Simulation summary

HISS+SOC run on Nb5 Ni1, (010) surface slab, about 13 Å thick ({110} on the underlying cubic axes), with V for the outermost Nb finished: work function φ = 4.45 eV
r2SCAN run on Fe7 Ir1(1 0 0) (space group I4/mmm, no. 139), 10.1 Å film finished: work function φ = 4.87 eV
HSE06 run on Mo1 V1, (001) surface slab, about 12 Å thick ({100} on the underlying cubic axes), with W for the outermost Mo finished: work function φ = 4.35 eV
r2SCAN run on Co5 Pd3(11-20) (space group P3m1, no. 156), 6.5 Å film finished: work function φ = 4.46 eV
HSE06 run on C1 Hf1 S1 Zr1(11-20) (space group R3m, no. 160), 6.7 Å film finished: work function φ = 3.46 eV
r2SCAN+SOC run on Ba3 Ge2 Zn4(0 1 0) (space group C2/m, no. 12), 4.4 Å film finished: work function φ = 2.62 eV
PBEsol run on CoPt3 (space group I4/mmm), (100) surface, 3.8 Å film finished: work function φ = 5.56 eV
r2SCAN run on La1 O3(0 0 1) (space group Cmcm, no. 63), 6.2 Å film finished: work function φ = 4.02 eV